Computed values

monolayer PtSe2 on a polar monolayer of CuBiP2S6, √3×√3 on 1×1 cells, rotated by 30°, the polar layer strained to fit, the polar layer's dipole towards PtSe2, which lies on its side with the Cu by r²SCAN+rVV10 (remark: not checked against measurements) → PtSe2 VBM with respect to the vacuum level below the polar layer -6.133 eV, E_CBM(PtSe2) − E_vac(below the polar layer) -4.638 eV